Computed values

## α-AlF$_3$(01$\bar{1}$2) with a single AlF$_3$ ad-unit, reaction Al* + 3 F* + 2 pyridine(g) → AlF3(py)2(g) (py = pyridine) at the added Al atom (originally bonded to 5 F), in-plane supercell area: 1.92 nm2
r2SCAN+rVV10 results
remark: not checked against measurements
overall ΔE per removed atom: 0.61 eV

## HfF$_4$(100) slab, reaction Hf* + 4 F* + 4 CH4(g) → Hf vacancy + Hf(CH3)4(g) + 4 HF(g) at a top Hf atom (originally bonded to 6 F), in-plane supercell area: 1.52 nm2
HSE06-D3(BJ)//r2SCAN+rVV10 results
remark: r2SCAN+rVV10 missed its lab check on which materials etch
overall ΔE per removed atom: 12.57 eV